Within r²SCAN, Mo substituting for V in VPd3 [Pm-3m] (1 in 8) is found to have a density of states within about 0.4 eV of the Fermi level of 0.806 states/eV per atom, a spin polarisation near the Fermi level of 56.45 %, a net spin moment of the cell of 11.65 μB and a largest spin moment on one atom of 1.880 μB.